DFT results

Compound; Space group; Functional; Remark; E_form [eV/atom]
NbVC; Pnma; r²SCAN; -; -0.55
AgGeSeS₂; C2/m; HSE06+D3(BJ); doubtful: it includes the strain energy of another functional's geometry; -0.20
Ta₂V₃Mo; R3̄m; RPA@r²SCAN; -; -0.15
BaMgAuGa2; Imm2; PET-MAD-S 1.6 (machine-learned potential); -; -0.59